First-principles data

LiIrIn₂ intermetallic (space group Fm-3m)
functional: PET-OMAD-S (machine-learned potential)
remark: without LO-TO splitting
maximum zone-center phonon frequency (no LO-TO splitting): 319 cm⁻¹